Compound & Space group & Theory & Result \\
\hline
Cs$_{2}$NiCrS$_{4}$ & C2 & r²SCAN & ΔE$_{f}$ -1.03 eV per atom \\
Nb6Mn6Ge & R-3m & GGA-PBE & D$_{calc}$ 8.43 g/cc; formation energy with respect to competing phases 51 meV atom⁻¹; cohesion energy 5.47 eV per atom; density of states at the Fermi level 1.04 per eV per atom \\
KTlCl$_{2}$ & R$\bar{3}$m & r2SCAN+rVV10 & ΔE$_{f}$ -1.73 eV per atom \\
Mn$_{9}$Al & Pmc2$_{1}$ & r²SCAN & volume 14.6 Å³/atom \\
Ti$_{2}$Re$_{4}$Fe$_{7}$ & R$\bar{3}$m & LDA & volume 11.9 Å³/atom \\
CuMoI4 & Pmc21 & r2SCAN+rVV10 & max. atomic moment 2.11 Bohr magnetons; saturation magnetisation μ_0M_s 0.00 T; ferromagnetic stabilization energy relative to the lowest competing magnetic order -173 meV per magnetic atom \\
Li$_{11}$Mn$_{5}$SbO$_{18}$ & C2 & r2SCAN+U & D$_{calc}$ 4.13 g/cc; formation energy with respect to competing phases 16 meV atom⁻¹ \\
MgCN$_{2}$ & R$\bar{3}$m & HSE06 & calculated direct band gap 5.94 eV \\